Computed values

[PBEsol ΔSCF on r2SCAN+rVV10 geometries] hydroxylated α-cristobalite SiO2(101) (single silanols, 4.9 OH/nm²), surface O atom (bonded to Si, and to Hf of the adsorbate; 0.1 Å above the adsorbate-free surface's top heavy atom) beside the adsorbed product of the step O-Hf(MeCp)2(OMe)* + H2O + H2O → O-Hf(MeCp)2(OH)* + MeOH + H2O (earlier: Hf(MeCp)2Me(OMe) binds at O-H and loses Me as CH4), coverage 0.61 per nm² (remark: its lab check passed, but had no case like this; the product may have lower forms): O 1s binding energy (referenced to the vacuum level of the adsorbate-free surface, calibrated to one measured line) = 536.55 eV, O 1s binding energy shift relative to the substrate peak = -1.39 eV
[r2SCAN ΔSCF] amorphous HfO2 and amorphous SiO2 between TiN(001) electrodes with 1.7 more O per nm², O atom (bonded to 2 Hf at 2.09 to 2.31 Å, 1 Ti at 2.19 Å and 1 La at 2.34 Å; bonded to the added La; 2.1 Å into the amorphous HfO2 from the electrode's outer plane) at La on Hf's site (2.9 Å into the amorphous HfO2 from the electrode's outer plane) in a stack (remark: atoms' shifts narrowly missed their lab check; one small model of the interface; includes a wider rearrangement of the stack; the oxide's binding energies are probably too high): binding energy of the oxygen 1s core level from the Fermi energy, calibrated using one experimental line = 530.62 eV
[RPBE ΔSCF on r2SCAN+rVV10 geometries] bare Mo(110), O atom (bonded to Mo, and to 3 Mo of the surface) of intact adsorbed MoO2Cl2, coverage 0.89 per nm² (remark: its lab check passed, but had no case like this; partly dissociated, with a bond stretched by over 18%; at best metastable, as a reacted form is lower): binding energy E_b of the oxygen 1s level with respect to the Fermi energy after calibration to one experimental line = 530.87 eV
[HSE06 ΔSCF on r2SCAN+rVV10 geometries] am-HfO2 with a surface OH concentration of 6.7 per nm², O atom (bonded to C and Si; O-C 1.41 Å, O-Si 1.68 Å) of intact adsorbed Si(OEt)4, coverage 0.84 per nm² (remark: its lab check passed, but had no case like this; one small patch, and a learned potential made the glass; a bond of the surface opens): O 1s binding energy (referenced to the vacuum level of the adsorbate-free surface, calibrated to one measured line) = 536.45 eV, O 1s binding energy shift relative to the substrate peak = 2.10 eV
[HSE06 ΔSCF on r2SCAN+rVV10 geometries] am-Al2O3 with a surface OH concentration of 7.2 per nm², surface O atom (bonded to 3 Al; accepting an H bond from O; 2.9 Å below the adsorbate-free surface's top heavy atom) beside intact adsorbed GaMe3, coverage 0.90 per nm² (remark: its lab check passed, but had no case like this; one small patch, and a learned potential made the glass; the surface is metastable, as it has a lower form; a bond of the surface opens): O 1s binding energy (referenced to the vacuum level of the adsorbate-free surface, calibrated to one measured line) = 535.90 eV, O 1s binding energy shift relative to the substrate peak = -0.09 eV
[r2SCAN ΔSCF on r2SCAN+rVV10 geometries] hydroxylated m-ZrO2(001) at a bridging OH coverage of 7.5 nm⁻², surface O atom (bonded to 2 Zr, and to Hf of the adsorbate; 0.7 Å below the adsorbate-free surface's top heavy atom) beside the adsorbed product of the step O-H* + HfCl4 → O-HfCl3* + HCl, coverage 0.93 per nm² (remark: its lab check passed, but had no case like this; the product may have lower forms): O 1s binding energy (referenced to the vacuum level of the adsorbate-free surface, calibrated to one measured line) = 534.81 eV, O 1s binding energy shift relative to the substrate peak = -0.21 eV, initial-state component of the O 1s binding energy shift with respect to the substrate line = -0.32 eV, core-hole screening contribution to the O 1s BE shift relative to the substrate signal = 0.11 eV
[HSE06 ΔSCF on r2SCAN+rVV10 geometries] bare InP(110), O atom (bonded to C, and to In of the surface) of intact adsorbed acetic acid, coverage 0.68 per nm² (remark: its lab check passed, but had no case like this; less sure, as electrons probably drifted into a level that the hole pulls down): O 1s binding energy (referenced to the vacuum level of the adsorbate-free surface, calibrated to one measured line) = 537.57 eV
[PBEsol ΔSCF on r2SCAN+rVV10 geometries] (2×2) phase of fcc-site O on Ir(111) at 1/4 ML coverage, surface O atom (bonded to Ir, and to S of the adsorbate; 0.8 Å above the adsorbate-free surface's top heavy atom) beside intact adsorbed SO2, coverage 0.98 per nm² (remark: a bond of the surface opens): binding energy E_b of the oxygen 1s level with respect to the Fermi energy after calibration to one experimental line = 530.61 eV